Calculated properties

crystal, space group, case, functional, remark, result
LiRhNiBi, F-43m, -, GGA-PBEsol, -, density 10.49 g/cm³; mean distance to the nearest neighbour 2.687 Å; lattice constant a 6.206 Å; mean distance from the Ni site to its 8 nearest neighbours 2.687 Å
BaBiS2F, P4/nmm, lattice parameters set to SrBiS2F values, PBE+D3(BJ), doubtful, mean electronic relative permittivity 12.45; long-wavelength refractive index (mean over directions) 3.529